DFT results

amorphous InGaZnO4 (cooled at 270 K/ps), In atom (bonded to 6 O; 3.91 Å from the defect) at interstitial H (charge -1; as H on metal; nearest metals In at 1.8 Å, Zn at 2.1 Å, In at 2.8 Å, Ga at 3.1 Å and Zn at 3.3 Å); DFT (r2SCAN) (remark: such values missed their lab check, which had only other elements; a learned potential made the glass; usually not the lowest form at this charge; includes a lasting rearrangement of the glass); ¹¹⁵In quadrupolar coupling constant C_Q: -237 MHz; η (EFG): 0.41